First-principles data

compound & space group & case & method & result & observed \\
\hline
AgCuF$_{6}$K$_{2}$ & I4/mmm, no. 139 & - & r²SCAN & volume magnetization μ$_{0M}$ 0.00 T & - \\
ThOBr & R-3m & - & r²SCAN+rVV10 & calculated density 7.67 g/cm^3; atomization energy per atom 6.55 eV/atom & - \\
C$_{2}$N$_{6}$Ra$_{3}$ & C2/m, no. 12 & - & r²SCAN & largest atomic magnetic moment 0.25 Bohr magnetons; volume magnetization μ$_{0M}$ 0.00 T & - \\
Br$_{3}$CaTl & Pnma, no. 62 & - & HSEsol & calculated VBM–CBM gap 4.66 eV & - \\
MoOsTa$_{2}$ & Fm$\bar{3}$m, no. 225 & - & GGA-PBEsol & ratio of the DOS at E$_{F}$ to the average DOS on the emptier side 0.45; mean DOS on the emptier side of the Fermi level 0.61 per eV per atom & - \\
RhTe$_{2}$Y$_{6}$ & P$\bar{6}$2m, no. 189 & - & GGA-PBE & total magnetic moment per atom 0.00 μB/atom & - \\
chalcostibite CuS$_{2}$Sb & - & - & r²SCAN & total magnetic moment per atom 0.00 μB/atom & - \\
NbVO2 & R-3m & - & GGA-PBE & enthalpy of formation -1.98 eV/atom & - \\
Nb3Co4Sb4 & P-43m & - & GGA-PBE & calculated VBM–CBM gap 0.00 eV & - \\
Be$_{2}$CoNi & P4/mmm, no. 123 & - & GGA-PBE & calculated VBM–CBM gap 0.00 eV & - \\
AsMnNiO$_{5}$ & C2/c, no. 15 & - & r²SCAN+U & transport spin polarization for the optimal current direction 0.0 %; largest altermagnetic band splitting 0.00 eV; average altermagnetic spin splitting 0.000 eV; energy of the lowest non-altermagnetic order relative to the lowest altermagnetic order -8.6 meV per magnetic atom & - \\
ClFOP & P$\bar{1}$, no. 2 & - & a learned potential, which relaxed it where DFT didn't & MLIP-relaxed volume 18.86 Å³/atom; ML-potential formation energy at its own relaxed geometry -1.875 eV/atom; ML-predicted energy above hull at the ML-relaxed geometry 52 meV per atom & - \\
BiCrO3 & Pnma & - & r²SCAN & calculated VBM–CBM gap 2.13 eV & BiCrO3 (C2/c): band gap 2.7 eV (approximate value) \\
HfOF2 & Pca21 & - & GGA-PBE & enthalpy of formation -3.59 eV/atom & - \\
CsF$_{6}$P & R$\bar{3}$m, no. 166 & - & r²SCAN0 & total magnetic moment per atom 0.00 μB/atom & - \\
Co2Ni5Si & I4/mmm & double counting: fixed, kelvin: 600 & PBEsol+DMFT at 600 K with a fixed double counting, paramagnetic & DMFT-calculated electronic gap of the paramagnet 0.0 eV; DFT+DMFT mass enhancement factor 2.3; Sommerfeld parameter γ per f.u. in dynamical mean-field theory (DMFT) 104.8 mJ/(mol K²); largest screened local moment along one axis from paramagnetic DMFT 1.1 Bohr magnetons; maximum root-mean-square z component of the instantaneous local moment in DMFT 1.69 Bohr magnetons & - \\